DFT results

With r2SCAN+rVV10, we obtain for SF₆ on Si(100)-(2×1) with each dimer atom capped by a single F (coverage 0.85 per nm², reacted: split into SF4 (unbound) and 2 × F (on Si), 2 S-F bonds opened) (remark: not checked against measurements; other products may be lower) a reactive adsorption energy from the gas (negative if exothermic) of -4.11 eV.
With rev-vdW-DF2//r2SCAN+rVV10, we obtain for SiH3(NiPr2) adsorbed on amorphous SiO2 with 4.1 OH per nm² (coverage 0.69 per nm², reacted: split into SiC6H16N (on O) and H (on Si), 1 Si-H bond opened) (remark: the same calculation in r2SCAN+rVV10 missed its lab check; one small patch, and a learned potential made the glass; the surface is metastable, as it has a lower form; other products may be lower) a reactive adsorption energy from the gas (negative if exothermic) of -1.61 eV.